Crystal; Symmetry; Case; Functional; Largest Cs–ligand distance in the first coordination shell [Å]; εzz (z normal to the (001) plane) [%]
Ag1 Cs4 Cu3; Pmm2; +1% biaxial strain in the (001) plane; r²SCAN; 3.955; -1.309